First-principles data

Calculations on the gas-phase reaction HfCpF3 → HfCpF2 + F with PBE0-D3(BJ) yield an interatomic distance from hafnium to the fluorine atom of the leaving ligand in the reactant of 1.905 Å, a cumulative Wiberg-Mayer bond order of the leaving ligand to the remaining fragment of 0.83, a relaxed stretching force constant of the bond being broken of 397 N/m, a Bader fragment charge of the leaving ligand before dissociation of -0.72 e and an electronic dissociation energy with fragments kept at their geometries in the reactant of 669 kJ mol⁻¹.